Computed values

r²SCAN with HSE06 band edges run on Mg₂VN₃ (space group Cmc2₁), interstitial hydrogen finished: (0/1+) thermodynamic transition level above the valence band edge = 2.44 eV, (0/1+) thermodynamic transition level below the conduction band edge = 0.61 eV
HSE06 run on neodymium hydroxysulfate (Nd(SO₄)(OH)) (space group P2₁/c), nitrogen at the oxygen position, Wyckoff position 4e at (0.2, 0.07, 0.95) (remark: 4f levels left out) finished: (1-/0) thermodynamic transition level above the valence band edge = 2.77 eV, (1-/0) thermodynamic transition level below the conduction band edge = 4.61 eV
r2SCAN run on Zr₆O₁₁(100) (space group Pmm2), Zr₃O₅-terminated, with Zr₃O₆ beneath, from the bulk band edges finished: IP = 3.25 eV
r2SCAN run on TaNb₁₁(011) (space group Immm), Nb-terminated, with Nb, Nb, Nb, Nb, Nb and Ta beneath and, on the other side, Nb-terminated, with Nb, Nb, Nb, Nb and Ta beneath finished: mean surface energy γ = 2.55 J/m^2, average of the principal surface stresses (mean of both faces, tension positive) = 1.7 N/m